We ran DFT-r2SCAN on Au diffusion along the Σ11 (113)[1-10] symmetric tilt grain boundary in fcc Cu (remark: this method missed its lab check) and found that its ΔE_seg (reference: most stable solute site in bulk Cu, negative = segregation favored) is -0.26 eV.